CrVO3 (space group P-1) was studied in r²SCAN+U, where its m_e* at 17° from a equals 5.7 m_0 and its electron effective mass along [1−11] equals 7.2 m_0. Ag2F6O3Ta2 (space group #19) was studied in r2SCAN, where its electron m* (∥ a) equals 5.1 m_0, its electron effective mass along the c axis equals 39 m_0 and its electron effective mass m_e* along the b direction equals 41 m_0. HfP2Se6 (space group #43) was studied in r²SCAN+rVV10, where its electron effective mass along the c axis equals 0.62 m_0, its electron m* (∥ a) equals 1.6 m_0 and its electron effective mass m_e* along the b direction equals 4.1 m_0. Ba2PuS6U (space group #14) was studied in r²SCAN+rVV10, where its m_e* (19° from c*) equals 1.6 m_0, its electron effective mass m_e* along the b direction equals 3.2 m_0 and its m_e* at 19° from a equals 4.3 m_0. Within r²SCAN+rVV10, I4K2RbTl (space group #10) is found to have an electron effective mass m_e* along the b direction of 0.35 m_0, a m_e* (6° from c*) of 0.61 m_0 and a m_e* at 6° from a of 1.8 m_0. tetragonal CoLa2O4 (space group #139) was studied in r²SCAN+U, where its m_n* parallel to the (001) plane equals 0.52 m_0 and its electron effective mass along the c axis equals 0.80 m_0. Within r2SCAN, AlF5Rb2 (space group #123) is found to have a m_n* parallel to the (001) plane of 0.61 m_0 and an electron effective mass along the c axis of 0.72 m_0. Within r²SCAN+U+rVV10, Br8Co2KRb (space group #1) is found to have an effective electron mass along a direction 8° from [010] of 12 m_0 and an effective mass m_n* for electrons 12° away from the c axis of 45 m_0. Within r2SCAN, BiF6Rh (space group #148) is found to have a m_n* parallel to the (001) plane of 1.1 m_0 and an electron effective mass along the c axis of 1.2 m_0. Within r2SCAN, Ba2Ca(BO3)2 (space group R-3m) is found to have a m_n* parallel to the (001) plane of 0.78 m_0 and an electron effective mass along the c axis of 0.35 m_0. Within r²SCAN+U, Ca2FeTeO6 (space group P-1) is found to have an effective mass m_n* for electrons 17° away from the c axis of 0.44 m_0, an electron effective mass along an axis tilted 22 degrees from [011] of 0.51 m_0 and a m_e* at 18° from a of 0.63 m_0. Within r²SCAN+rVV10, C6H6ClCuNO3 (space group #2) is found to have an electron m* (∥ a) of 16 m_0.